First-principles data

With hybrid DFT (HSE06), we obtain for Si on Ga's site near the interface of Al2SiO5 on GaN(0001) (3.5 Å into the GaN from interface 1, the Ga face, (0001), of GaN against Al2SiO5) (remark: one site in one model; shallow levels aren't counted) a charge state stable throughout the band gap of GaN of 1 e.

With DFT (r2SCAN), we obtain for Co at the Σ9 (114)[1-10] symmetric tilt grain boundary in fcc Ir (one solute atom per 1.25 nm²) (remark: not checked against measurements; the parted cell's thin grains changed as it relaxed) a surface binding energy of the solute relative to a substitutional site in bulk Ir, negative for binding, at the most stable site on either fracture surface of -0.59 eV.

With ωB97M-V//ωB97X-D3(BJ), we obtain for the gas-phase ligand exchange RuCl2(CO)3 + SiH3N(CH3)2 → Ru(N(CH3)2)Cl(CO)3 + SiH3Cl (remark: not checked against measurements) a reaction enthalpy ΔH<sub>r</sub> (298 K) of 5.3 kJ/mol, a free enthalpy of reaction Δ<sub>r</sub>G at 100 °C and 1 bar of 14.9 kJ/mol, a free enthalpy of reaction Δ<sub>r</sub>G at 200 °C and 1 bar of 17.6 kJ/mol, a free enthalpy of reaction Δ<sub>r</sub>G at 300 °C and 1 bar of 20.4 kJ/mol and a free enthalpy of reaction Δ<sub>r</sub>G at 400 °C and 1 bar of 23.1 kJ/mol.

Calculations on HBr adsorbed on AlN(0001), with OH on three in four of the top Al atoms and H2O on the rest (coverage 1.00 per nm², intact) with r2SCAN+rVV10 (remark: not checked against measurements; the slab has an unscreened polarization field; the surface is metastable, as it has a lower form; at best metastable, as a reacted form is lower in r2SCAN+rVV10) yield an adsorption energy E<sub>ads</sub> (negative = exothermic) of -0.24 eV.

Calculations on an F atom (bonded to Hf; one of 2 alike) of intact adsorbed HfF4 on hydroxylated m-ZrO<sub>2</sub>(-111) slab with 4.5 bridge-bonded OH per nm² of surface (coverage 0.75 per nm²) with r2SCAN ΔSCF on r2SCAN+rVV10 geometries (remark: not checked against measurements; a bond of the surface opens) yield a F 1s core-electron binding energy shift (ΔCEBE) relative to F bound to Hf in an isolated HfF<sub>4</sub> molecule of -3.03 eV, a F 1s binding-energy shift excluding final-state relaxation, relative to F bound to Hf in gaseous HfF<sub>4</sub> of -1.74 eV and a final-state contribution to the F 1s core-level shift relative to F bonded to Hf in gas-phase HfF<sub>4</sub> of -1.29 eV.

With r2SCAN on HSE06 geometries, we obtain for the sulfur-silicon pair (S<sub>C</sub>–Si<sub>C</sub>) in diamond (carbon) (charge -1, spin 1/2, about Cs symmetry, nucleus: C with 3 C at 1.50 Å and 1 S at 1.97 Å, with the most spin) an integrated spin magnetization in the atom's Voronoi volume of 0.337 electrons.

Calculations on a C atom (in C9H23HfN2O; bonded to 3 H and N; 3.0 Å above the adsorbate-free surface's top heavy atom) of the adsorbed product of the step O-Hf(NEtMe)3* + iPrOH → O-Hf(NEtMe)2(OiPr)* + HNEtMe (earlier: Hf(NEtMe)4 binds at O-H and loses NEtMe as HNEtMe) on α-cristobalite SiO2(101) with 4.9 single silanols per nm² (coverage 0.61 per nm²) with r2SCAN ΔSCF on r2SCAN+rVV10 geometries (remark: not checked against measurements; the product may have lower forms) yield a carbon 1s core-electron binding-energy shift relative to C bonded to 3 H and N in gaseous Hf(NEtMe)4, averaged over 4 such atoms of 0.22 eV, a ground-state (initial-state) contribution to the C 1s binding-energy shift relative to C bonded to 3 H and N in gaseous Hf(NEtMe)4, averaged over 4 such atoms of 0.64 eV and a ΔBE_final(C 1s) vs. gas-phase TEMAHf, C with 3 H and N neighbours, mean over 4 such atoms of -0.42 eV.

With PBE0-D3(BJ)//ωB97X-D3(BJ), we obtain for gaseous VCpF⁺ (triplet, cation of: (cyclopentadienyl)fluorovanadium) (remark: the singlet is spin-contaminated, so the true gap is probably about twice this) an electronic energy difference (singlet minus triplet) of 0.31 eV.

Calculations on cubic ZnS (F-43m) with Cl/(Cl+S) = 3.12% (8.0×10²⁰ cm⁻³) (periodic array of neutral dopants, at the undoped r2SCAN lattice, no spin-orbit coupling) with DFT (r2SCAN) (remark: the same calculation in HSE06 missed its lab check) yield an optical bandgap increase with E<sub>F</sub> raised rigidly in the undoped host bands to give the same electron count of 1.116 eV, an optical effective mass of the undoped host in the rigid-band approximation at the same electron concentration of 0.455 m_e and an unscreened free-carrier plasma energy from rigid filling of the undoped host's conduction bands to the same electron concentration of 1.56 eV.

Calculations on SiCl<sub>4</sub> on the Si-terminated (110) surface of Mo<sub>3</sub>Si precovered with 8.9 C/nm² (1.35 nm² cell) with optB88-vdW//rev-vdW-DF2 (remark: the same calculation in rev-vdW-DF2 missed its lab check on clean surfaces; the surface itself rearranges; may include a further rebuilding of the surface) yield an E<sub>ads</sub> (negative if bound) of -0.57 eV and a change in adsorption energy relative to the clean surface (positive = weaker binding) of -0.03 eV.

With DFT (LDA), we obtain for Janus monolayer SnGeS<sub>2</sub> of SnS type with Ge–S in the top sublayer and Sn–S in the bottom sublayer (relaxed from a polar start) (remark: not checked against measurements) an absolute VBM position (referenced to the vacuum above) of -5.012 eV and an E<sub>CBM</sub> − E<sub>vac</sub> (top side) of -3.773 eV.

With r2SCAN+rVV10, we obtain for a B atom (in B2H6; bonded to 3 H, and to O of the surface) of reacted B2H6 (rearranged) on (001) facet of monoclinic-phase HfO<sub>2</sub>, fluorinated to 7.6 bridging F per nm² (coverage 0.95 per nm²) (remark: one of several forms of this termination; the surface is metastable, as it has a lower form; other products may be lower) a shortest B–H bond length of 1.20 Å, a max. B-H bond distance of 1.36 Å, a boron–oxygen bond distance to the surface of 1.48 Å and a height along the surface normal, measured from the adsorbate-free slab's topmost heavy atom of 1.3 Å.

With CCSD(T)//ωB97X-D3(BJ), we obtain for the bimolecular gas-phase exchange ZrH<sub>2</sub>Cl<sub>2</sub> + AlH<sub>3</sub> → ZrH<sub>3</sub>Cl + AlH<sub>2</sub>Cl (remark: not checked against measurements) a reaction enthalpy ΔH<sub>r</sub> (298 K) of 59.7 kJ/mol.

With LAK on r2SCAN geometries, we obtain for an O atom (bonded to 2 In and 2 Zn; 3.22 Å from the defect) at interstitial H (charge +1; as a hydroxyl; nearest metals Zn at 2.4 Å, In at 2.6 Å, Zn at 2.7 Å, In at 2.7 Å and In at 2.8 Å) in amorphous In-Zn oxide (In:Zn = 5:1) (remark: such values missed their lab check; a learned potential made the glass) a ¹⁷O quadrupolar coupling constant C_Q of 2.72 MHz.

With ωB97X-D3(BJ), we obtain for the reactant complex (RC) of the protolysis Ta(NH<sub>2</sub>)<sub>3</sub>Br<sub>2</sub>(g) + NH<sub>3</sub>(g) → Ta(NH<sub>2</sub>)<sub>4</sub>Br(g) + HBr(g) (singlet) a relative entropy at 298 K and 1 bar (vs. separated reactants) of -141.8 J/(mol K) and a Hirshfeld charge of the first reactant fragment of -0.24 e.

With RPBE//rev-vdW-DF2, we obtain for the reaction Ni(dmap)2(g) + 1/2 [Al(N(CH3)2)3]2(g) → Ni(s) + Al(N(CH3)2)2(dmap)(g) + Hdmap(g) + CH3NCH2(g) (Hdmap: 1-dimethylamino-2-propanol, dmap: 1-dimethylamino-2-propoxide) (remark: this method missed its lab check, putting depositions too far uphill) a ΔE<sub>el</sub> for the reaction of -0.74 eV, a ΔG<sub>rxn</sub> (200 °C, each gas at 1 bar) of -2.35 eV, a ΔG<sub>rxn</sub> (300 °C, each gas at 1 bar) of -2.66 eV and a ΔG<sub>rxn</sub> (400 °C, each gas at 1 bar) of -2.97 eV.

Calculations on the reaction CN* → C* + N* on Si/Ti-terminated Ti5Si3(0001) with optB88-vdW//rev-vdW-DF2 (remark: not checked against measurements; the program warned about an electronic state; an adsorbed atom has sunk below the surface) yield a reaction energy E<sub>rxn</sub>, non-interacting separate adsorbates of -5.20 eV.

With PBEsol on HSE06 geometries, we obtain for the tellurium-zinc pair (Te<sub>Si</sub>–Zn<sub>Si</sub>) in diamond cubic silicon (charge +1, spin 1/2, about Cs symmetry, nucleus: Si with 4 Si at 2.36 to 2.37 Å, 2.36 Å from the atom with the most spin, mean of 2 alike) (remark: probably depends on the cell's size; the isotropic part lacks core polarization) a ²⁹Si a<sub>iso</sub> of -3.37 MHz and an axial component b of the ²⁹Si hyperfine tensor (A∥ = a + 2b) of -3.57 MHz.

With r2SCAN+rVV10, we obtain for wurtzite AlN with Li on 4.17% of the cation sites and Hf on 8.33% of the cation sites (stress-free, one quasi-random Al42Hf4Li2N48 cell, lowest unconstrained path found for polarization reversal in 48 formula units) a volume per cation at the transition state of 21.90 Å3, a ratio of lattice constants c/a at the transition state of 1.604 and a computed band gap (at the transition state) of 3.41 eV.

With DFT (r2SCAN), we obtain for a Ga atom (bonded to 5 O; 2.46 Å from the defect) at interstitial H (charge +1; as a hydroxyl; nearest metals Ga at 2.5 Å, Ga at 2.5 Å, Ga at 2.7 Å, Ga at 2.9 Å and Ga at 3.1 Å) in amorphous Ga2O3 (remark: not checked against measurements; a learned potential made the glass; without the cell's charged background, about 0.2 eV higher per unit of positive charge; with the core hole its sign may differ) an initial-state Ga 1s binding energy relative to the average for gallium in the defect-free film of 0.07 eV and a Ga 1s BE shift (initial state only, same atom, defective minus pristine) of 0.42 eV.

With HSE06 on r2SCAN geometries, we obtain for an O atom (bonded to 1 In, 1 Ga and 1 Zn; 3.07 Å from the defect) at an O vacancy holding one H (charge +1; as H on metal; the missing O was bonded to 1 In, 1 Ga and 1 Zn; nearest metals Ga at 1.9 Å, In at 2.1 Å, Zn at 2.2 Å, Ga at 3.5 Å and Zn at 3.6 Å) in amorphous mixed oxide of indium, gallium and zinc in the atomic proportions 1:4:1 (remark: such values missed their lab check; a learned potential made the glass) a ¹⁷O quadrupolar coupling constant C_Q of 6.13 MHz.

With RPBE//rev-vdW-DF2, we obtain for SiCl<sub>3</sub>CH<sub>3</sub>* → CH<sub>3</sub>* + SiCl<sub>3</sub>* on the Mo/Si-terminated tetragonal MoSi<sub>2</sub>(110) surface (remark: DFT didn't follow the whole path) an activation barrier relative to the adsorbed reactant of 1.60 eV and an E<sub>TS</sub> relative to the gas-phase reactant of 1.37 eV.

With optB86b-vdW, we obtain for a bilayer of GaSe-type GaInS2 (S-In-Ga-S from the bottom) on HfSe2 midway between AbC AccA and AbC BaaB stacking (sites lettered from the bottom, anions in capitals, strained to a common lattice) (remark: not checked against measurements) a Δφ (electrostatic potential in vacuum, above minus below) of 317.2 mV.

Calculations on SiH<sub>2</sub>I<sub>2</sub>(ads) → SiHI<sub>2</sub>(ads) + H(ads) on C54-TiSi<sub>2</sub>(131) (Si/Ti termination, a < b < c) with r2SCAN+rVV10//rev-vdW-DF2 (remark: the same calculation in rev-vdW-DF2 missed its lab check; an adsorbate has partly split; it probably has a faster way to split) yield an activation barrier relative to the adsorbed reactant of 0.36 eV.